Calculated properties

the reaction (CH3)3CNH* → (CH3)3CN* + H* on W(110) by RPBE//rev-vdW-DF2 → forward activation barrier from the adsorbed reactant 0.31 eV
CH₃NHC* → CH₃NC* + H* on Al/Co-terminated CoAl(110) by RPBE//rev-vdW-DF2 → forward activation barrier from the adsorbed reactant 1.50 eV
SiF₄(ads) → SiF₃(ads) + F(ads) on the Mo(111) surface by optB88-vdW//rev-vdW-DF2 (remark: the same calculation in rev-vdW-DF2 missed its lab check; DFT didn't follow the whole path) → forward activation barrier from the adsorbed reactant 0.09 eV, transition-state energy relative to the gas-phase reactant -0.30 eV
the reaction CH3C(CH3)O* → CH3C(CH2)O* + H* on Cu(111) by r2SCAN+rVV10//rev-vdW-DF2 (remark: the same calculation in rev-vdW-DF2 missed its lab check) → forward activation barrier from the adsorbed reactant 0.89 eV, transition-state energy relative to the gas-phase reactant 0.24 eV
CHCHCHCHCHCH(ads) → CHCHCHCHCHC(ads) + H(ads) on the Ni(111) surface by optB88-vdW//rev-vdW-DF2 (remark: the same calculation in rev-vdW-DF2 missed its lab check) → forward activation barrier from the adsorbed reactant 0.64 eV
SiH₂Cl₂(a) → SiH₂Cl(a) + Cl(a) step on the C49-TiSi₂(021) slab terminated by Si (bulk cell with a < c < b) by optB88-vdW//rev-vdW-DF2 (remark: the same calculation in rev-vdW-DF2 missed its lab check; DFT didn't follow the whole path) → forward activation barrier from the adsorbed reactant 0.47 eV, transition-state energy relative to the gas-phase reactant 0.05 eV
MoF₂* decomposition to MoF* + F* over Mo/N-terminated β-Mo₂N(001) by rev-vdW-DF2 (remark: this method missed its lab check) → forward activation barrier from the adsorbed reactant 0.69 eV
the reaction AlI2* → AlI* + I* on Al-terminated γ-TiAl(110) by RPBE//rev-vdW-DF2 → forward activation barrier from the adsorbed reactant 0.24 eV